DFT results

lanthanum tin oxide La$_2$Sn$_2$O$_7$ (space group Fd-3m, no. 227), neutral vacant La site, La-rich by r²SCAN -> unrelaxed formation energy E$_f$ 15.72 eV, total moment difference (final − initial) 1 μ_B